Within r2SCAN, tetragonal CaLaMg (space group P4/nmm) is found to have a B_0 of 25 GPa.

Within r2SCAN, orthorhombic LaNiZn3 (space group Cmcm) is found to have a B_0 of 81 GPa.

orthorhombic V4WRu3 (space group Pmmm) was studied in r2SCAN, where its B_0 equals 261 GPa.

Within r2SCAN+rVV10, monoclinic Zn4(C2O4)(PO4)2·2H2O (space group P21/c) is found to have a B_0 of 64 GPa.

Within r2SCAN, orthorhombic Cd2OS (space group Cmc21) is found to have a B_0 of 80 GPa.

Within r2SCAN, tetragonal HfPd6Te (space group P4/mmm) is found to have a B_0 of 155 GPa.

Within r2SCAN, tetragonal Sr2GdCu2RuO8 (Ru-1212) (space group P4/mmm) is found to have a B_0 of 150 GPa. Measurements on it find a bulk modulus of 147 GPa (tetragonal Gd-1212, powder, 298 K, Birch-Murnaghan fit to 32 GPa, B0' = 8.5, synchrotron XRD).

Within r2SCAN+rVV10, Sc3HfSb4 (space group Cmmm) is found to have a B_0 of 80 GPa.